Calculated properties

PtB (R-3m), dilute W solute by r2SCAN → heat of solution of W on Pt's site 0.49 eV, heat of solution of W on Pt's site at saturation 1.74 eV, change of volume by one atom of W on Pt's site -1.1 Å³, binding energy of W on Pt's site with a vacancy 0.23 eV